Q: What does harmonic transition-state theory on rev-vdW-DF2 give for the reaction HI* + O* → OH* + I* on Mo(321) (remark: this method missed its lab check on barriers)?
A: The log10 of the forward rate constant in s⁻¹ at 200 °C, per site at unit coverages is 12.3, the log10 of the forward rate constant in s⁻¹ at 300 °C, per site at unit coverages is 12.4, the log10 of the forward rate constant in s⁻¹ at 400 °C, per site at unit coverages is 12.4 and the lg(k_rev/s⁻¹) at 300 °C, site-normalised, unit coverages is -1.3.

Task: estimate the harmonic transition-state theory on rev-vdW-DF2 result for the reaction Ir(cyclo[CCH2CH2CHCHCH2CH2CH])(Cp)* → Ir(Cp)* + cyclo[CCH2CH2CHCHCH2CH2CH]* on Ir(111) (remark: this method missed its lab check on barriers; no saddle was found on the path).
Answer: log10 of the rate constant of the forward reaction in s⁻¹ at 200 °C 0.0, log10 of the rate constant of the forward reaction in s⁻¹ at 300 °C 2.6, log10 of the rate constant of the forward reaction in s⁻¹ at 400 °C 4.4 and lg(k_rev/s⁻¹) at 300 °C, site-normalised, unit coverages 1.9

Task: estimate the harmonic transition-state theory on rev-vdW-DF2 result for *CCHCHCHC(C)CHC → *CCHC(C)CHCHCC + *H on Ru(0001) predosed with oxygen to 3.9 atoms nm⁻² (1.02 nm² surface supercell) (remark: this method missed its lab check on clean surfaces' barriers).
Answer: log10 of the rate constant of the forward reaction in s⁻¹ at 200 °C -2.5, log10 of the rate constant of the forward reaction in s⁻¹ at 300 °C 0.3 and log10 of the rate constant of the forward reaction in s⁻¹ at 400 °C 2.3

Task: estimate the harmonic transition-state theory on optB88-vdW//rev-vdW-DF2 result for the reaction Al(acac)(CH3)2* → Al(CH3)2* + acac* on Rh(211) (acac: acetylacetonate) (remark: the same calculation in rev-vdW-DF2 missed its lab check on barriers; only an estimate, as no saddle converged).
Answer: log10 of the rate constant of the forward reaction in s⁻¹ at 200 °C 4.1, log10 of the rate constant of the forward reaction in s⁻¹ at 300 °C 5.5, log10 of the rate constant of the forward reaction in s⁻¹ at 400 °C 6.4, lg(k_rev/s⁻¹) at 300 °C, site-normalised, unit coverages 5.2 and log10 of the reaction probability per gas-surface collision at 300 °C 0.0

Q: What does harmonic transition-state theory on RPBE//rev-vdW-DF2 give for CH3C(C)CH2* → CH3CC* + CH2* on Al-terminated Al3Ta(110)?
A: The log10 of the rate constant of the forward reaction in s⁻¹ at 200 °C is 2.2, the log10 of the rate constant of the forward reaction in s⁻¹ at 300 °C is 4.2, the log10 of the rate constant of the forward reaction in s⁻¹ at 400 °C is 5.7 and the lg(k_rev/s⁻¹) at 300 °C, site-normalised, unit coverages is 5.3.